DFT results

Task: estimate the r2SCAN+rVV10 result for BaAu2Te2(113) (Fmmm).
Answer: E_vac − E_VBM 4.84 eV